Calculated properties

one-shot HSE06 on r²SCAN+rVV10 orbitals and geometries predicts that a free-standing (-111) film of 6 cation layers cut from monoclinic (P21/c) Hf0.5Zr0.5O2 (Hf and Zr in alternate planes, bare, doped with 1 La for Hf and 1 F for O per 44 Å² cell, dopants in the outermost cation layer) (remark: the same calculation in r2SCAN+rVV10 missed its lab check) has a segregation energy from the film's middle (negative if favorable) of -2.561 eV per La.